First-principles data

rVV10 predicts that TaMn2 (P63/mmc) has a spin moment per Ta atom of 0.02 μ_B and a spin moment per Mn atom of 0.91 μ_B.